Computed values

| compound | space group | method | E_form [eV atom⁻¹] |
|---|---|---|---|
| CoAlGe | P4/nmm, no. 129 | r2SCAN | -0.28 |